Computed values

We ran r²SCAN on Pd$_{6}$GaTe in P4/mmm and found that its Pd 4d projected DOS at the Fermi level (states/eV per Pd atom) is 0.41, its Ga 4s projected DOS at the Fermi level (states/eV per Ga atom) is 0.11, its Ga 4p projected DOS at the Fermi level (states/eV per Ga atom) is 0.099, its Te 5s projected DOS at the Fermi level (states/eV per Te atom) is 0.065 and its Te 5p projected DOS at the Fermi level (states/eV per Te atom) is 0.83.

When Ca3Rh in P63/m is calculated with r²SCAN, the Ca 3d projected DOS at the Fermi level (states/eV per Ca atom) is 0.30 and the Rh 4d projected DOS at the Fermi level (states/eV per Rh atom) is 0.17.

When CaHf$_{3}$N$_{4}$ in P6$_{3}$/mmc is calculated with r²SCAN, the Ca 3d projected DOS at the Fermi level (states/eV per Ca atom) is 0.16, the Hf 5d projected DOS at the Fermi level (states/eV per Hf atom) is 0.34 and the N 2p projected DOS at the Fermi level (states/eV per N atom) is 0.066.

We ran r²SCAN on HfZn$_{2}$Ge$_{2}$ in Cmcm and found that its Hf 5d projected DOS at the Fermi level (states/eV per Hf atom) is 0.34, its Zn 3d projected DOS at the Fermi level (states/eV per Zn atom) is 0.012, its Ge 4s projected DOS at the Fermi level (states/eV per Ge atom) is 0.043 and its Ge 4p projected DOS at the Fermi level (states/eV per Ge atom) is 0.22.

We ran r²SCAN on Ag6AuSb in P-1 and found that its Ag 4d projected DOS at the Fermi level (states/eV per Ag atom) is 0.034, its Au 5d projected DOS at the Fermi level (states/eV per Au atom) is 0.040, its Sb 5s projected DOS at the Fermi level (states/eV per Sb atom) is 0.053 and its Sb 5p projected DOS at the Fermi level (states/eV per Sb atom) is 0.42.

We ran r²SCAN on Sc$_{2}$RhCu in Pmma and found that its Sc 3d projected DOS at the Fermi level (states/eV per Sc atom) is 0.52, its Rh 4d projected DOS at the Fermi level (states/eV per Rh atom) is 0.30 and its Cu 3d projected DOS at the Fermi level (states/eV per Cu atom) is 0.10.

We ran r²SCAN on Mg$_{3}$Hf$_{2}$Zr$_{2}$ in Cmmm and found that its Hf 5d projected DOS at the Fermi level (states/eV per Hf atom) is 0.50 and its Zr 4d projected DOS at the Fermi level (states/eV per Zr atom) is 0.45.

We ran r²SCAN on CoNiIr$_{4}$ in Cmc2$_{1}$ and found that its Co 3d projected DOS at the Fermi level (states/eV per Co atom) is 1.13, its Ni 3d projected DOS at the Fermi level (states/eV per Ni atom) is 1.14 and its Ir 5d projected DOS at the Fermi level (states/eV per Ir atom) is 1.00.

When CdPdBr$_{5}$ in C2/c is calculated with r2SCAN+rVV10, the Cd 4d projected DOS at the Fermi level (states/eV per Cd atom) is 0.001, the Pd 4d projected DOS at the Fermi level (states/eV per Pd atom) is 0.20 and the Br 4p projected DOS at the Fermi level (states/eV per Br atom) is 0.069.

We ran r2SCAN+rVV10 on Y$_{6}$Pt$_{2}$Te$_{3}$S in C2/m and found that its Y 4d projected DOS at the Fermi level (states/eV per Y atom) is 0.70, its Pt 5d projected DOS at the Fermi level (states/eV per Pt atom) is 0.061, its Te 5s projected DOS at the Fermi level (states/eV per Te atom) is 0.006, its Te 5p projected DOS at the Fermi level (states/eV per Te atom) is 0.10 and its S 3p projected DOS at the Fermi level (states/eV per S atom) is 0.038.

We ran r²SCAN on Ni4Cu3Ga2 in P-3m1 and found that its Ni 3d projected DOS at the Fermi level (states/eV per Ni atom) is 0.37, its Cu 3d projected DOS at the Fermi level (states/eV per Cu atom) is 0.091, its Ga 4s projected DOS at the Fermi level (states/eV per Ga atom) is 0.034 and its Ga 4p projected DOS at the Fermi level (states/eV per Ga atom) is 0.23.

When NiRh5Zn2B2 in P4/mbm is calculated with r²SCAN, the Ni 3d projected DOS at the Fermi level (states/eV per Ni atom) is 0.81, the Rh 4d projected DOS at the Fermi level (states/eV per Rh atom) is 0.43, the Zn 3d projected DOS at the Fermi level (states/eV per Zn atom) is 0.007 and the B 2p projected DOS at the Fermi level (states/eV per B atom) is 0.11.

We ran r²SCAN on Mg$_{5}$Sb$_{4}$ in Cmce and found that its Sb 5s projected DOS at the Fermi level (states/eV per Sb atom) is 0.019 and its Sb 5p projected DOS at the Fermi level (states/eV per Sb atom) is 0.31.

We ran r²SCAN on Hf2Pt in I4/mmm and found that its Hf 5d projected DOS at the Fermi level (states/eV per Hf atom) is 0.45 and its Pt 5d projected DOS at the Fermi level (states/eV per Pt atom) is 0.20.

We ran r²SCAN on AgInGa$_{2}$ in P2$_{1}$/m and found that its Ag 4d projected DOS at the Fermi level (states/eV per Ag atom) is 0.067, its In 5s projected DOS at the Fermi level (states/eV per In atom) is 0.13, its In 5p projected DOS at the Fermi level (states/eV per In atom) is 0.28, its Ga 4s projected DOS at the Fermi level (states/eV per Ga atom) is 0.11 and its Ga 4p projected DOS at the Fermi level (states/eV per Ga atom) is 0.31.

We ran r²SCAN on Hf$_{2}$MnCo$_{2}$ in Immm and found that its Hf 5d projected DOS at the Fermi level (states/eV per Hf atom) is 0.63, its Mn 3d projected DOS at the Fermi level (states/eV per Mn atom) is 0.42 and its Co 3d projected DOS at the Fermi level (states/eV per Co atom) is 0.56.

We ran r²SCAN on VNiRuPt in Pmmm and found that its V 3d projected DOS at the Fermi level (states/eV per V atom) is 0.86, its Ni 3d projected DOS at the Fermi level (states/eV per Ni atom) is 0.52, its Ru 4d projected DOS at the Fermi level (states/eV per Ru atom) is 0.65 and its Pt 5d projected DOS at the Fermi level (states/eV per Pt atom) is 0.25.

When ScAg$_{2}$Au$_{8}$ in C2/m is calculated with r²SCAN, the Sc 3d projected DOS at the Fermi level (states/eV per Sc atom) is 0.68, the Ag 4d projected DOS at the Fermi level (states/eV per Ag atom) is 0.043 and the Au 5d projected DOS at the Fermi level (states/eV per Au atom) is 0.066.

We ran r²SCAN on Au$_{6}$ZnAl$_{2}$ in Fmmm and found that its Au 5d projected DOS at the Fermi level (states/eV per Au atom) is 0.073, its Zn 3d projected DOS at the Fermi level (states/eV per Zn atom) is 0.006 and its Al 3p projected DOS at the Fermi level (states/eV per Al atom) is 0.30.

We ran r²SCAN on YPdAl$_{4}$ in Cmcm and found that its Y 4d projected DOS at the Fermi level (states/eV per Y atom) is 0.56, its Pd 4d projected DOS at the Fermi level (states/eV per Pd atom) is 0.12 and its Al 3p projected DOS at the Fermi level (states/eV per Al atom) is 0.22.

We ran r²SCAN on CaAg$_{2}$InF$_{8}$ in P2/m and found that its Ag 4d projected DOS at the Fermi level (states/eV per Ag atom) is 1.04, its Ca 3d projected DOS at the Fermi level (states/eV per Ca atom) is 0.008, its In 5s projected DOS at the Fermi level (states/eV per In atom) is 0.002, its In 5p projected DOS at the Fermi level (states/eV per In atom) is 0.006 and its F 2p projected DOS at the Fermi level (states/eV per F atom) is 0.10.

When BaAl in P6$_{3}$/mmc is calculated with r2SCAN+rVV10, the Ba 5d projected DOS at the Fermi level (states/eV per Ba atom) is 0.34 and the Al 3p projected DOS at the Fermi level (states/eV per Al atom) is 0.18.

When Ca$_{4}$BiAs$_{2}$ in I$\bar{4}$2d is calculated with r2SCAN+rVV10, the Ca 3d projected DOS at the Fermi level (states/eV per Ca atom) is 0.28, the Bi 6s projected DOS at the Fermi level (states/eV per Bi atom) is 0.005, the Bi 6p projected DOS at the Fermi level (states/eV per Bi atom) is 1.57, the As 4s projected DOS at the Fermi level (states/eV per As atom) is 0.006 and the As 4p projected DOS at the Fermi level (states/eV per As atom) is 0.95.

We ran r²SCAN on MgZrAg2 in P4/mmm and found that its Zr 4d projected DOS at the Fermi level (states/eV per Zr atom) is 1.22 and its Ag 4d projected DOS at the Fermi level (states/eV per Ag atom) is 0.063.